First-principles data

| compound | space group | case | theory | result |
|---|---|---|---|---|
| alpha-arsenic telluride | C2/m | Al atom occupying an As lattice site (AlAs), Wyckoff position 4i, 6-fold coordinated by Te, average bond length 2.88 Å | DD-RSH-CAM | nearest-neighbor Al-Te distance (charge state 0) 2.71 Å; off-center displacement of Al (charge state 0) 0.14 Å |
| 2H-molybdenum ditelluride | - | Al atom occupying a Mo lattice site (AlMo) | DFT-HSE06 | nearest-neighbor Al-Te distance (charge state -2) 2.72 Å; off-center displacement of Al (charge state -2) 0.08 Å |
| tellurantimony (antimony telluride) | - | Al atom occupying a Sb lattice site (AlSb) | DFT-HSE06 | nearest-neighbor Al-Te distance (charge state 0) 2.79 Å; off-center displacement of Al (charge state 0) 0.20 Å |